* amorphous SiO₂ with 4.1 OH/nm², band of the O-H stretch of hydrogen-bonded OH bonded to Si (the higher in wavenumber of 2 such; one mode per cell) at the reacting site after the step O-H* + O-Ru(C5H5)* → (O)2Ru* + CpH (earlier: RuCp2 binds at O-H and loses Cp as CpH), slab model with a cell area of 1.5 nm²: r²SCAN+rVV10 (remark: not checked against measurements; one small patch, and a learned potential made the glass; the product may have lower forms) integrated IR absorption intensity per cell, polarised along the surface normal 2.0 km/mol